Simulation summary

Task: estimate the v2-sregTM result for P substituting for N (site 1 of 4) in TiNbW4N6 (space group Pmm2) (1 in 12).
Answer: density of electronic states g(E) within roughly 0.4 eV on either side of the Fermi level 0.417 states/eV per atom

Q: What does r2SCAN give for ordered CaIr$_2$Ga$_{1.5}$Al$_{0.5}$ (space group P-4m2)?
A: The density of electronic states g(E) within roughly 0.4 eV on either side of the Fermi level is 0.364 states/eV per atom.

Q: What does HSE06 give for Sc$_3$Se (space group Pnma)?
A: The density of electronic states g(E) within roughly 0.4 eV on either side of the Fermi level is 0.655 states/eV per atom.

Task: estimate the r²SCAN+rVV10 result for $\mathrm{Ag_{Cu}}$ in Al$_7$Cu (space group P4/mmm) (1 out of 8).
Answer: density of electronic states g(E) within roughly 0.4 eV on either side of the Fermi level 0.341 states/eV per atom

Q: What does r2SCAN give for Hf substituting for Ta in Ta2Co (space group I4/mcm) (1 in 16)?
A: The density of electronic states g(E) within roughly 0.4 eV on either side of the Fermi level is 0.887 states/eV per atom.

Q: What does r2SCAN give for Cu$_7$Co (space group P2$_1$/m)?
A: The density of electronic states g(E) within roughly 0.4 eV on either side of the Fermi level is 0.412 states/eV per atom, the spin polarisation near the Fermi level is -27.10 % and the largest single-site spin moment (m$_{max}$) is 1.951 μ_B.

Q: What does MS0 give for Cu2VSe3S (space group Cm)?
A: The density of electronic states g(E) within roughly 0.4 eV on either side of the Fermi level is 0.584 states/eV per atom.

Task: estimate the AM05 result for Fe$_3$Mg$_2$P (space group R-3m) (remark: not the ground state).
Answer: density of electronic states g(E) within roughly 0.4 eV on either side of the Fermi level 0.833 states/eV per atom, spin polarisation near the Fermi level -42.62 % and largest single-site spin moment (m$_{max}$) 1.752 μ_B